Computed values

r2SCAN gives IrRh2S6Te3 (C2/m) a cell volume per atom of 21 A^3/atom. SCAN gives O4SiSn (Cmmm) a cell volume per atom of 10 A^3/atom.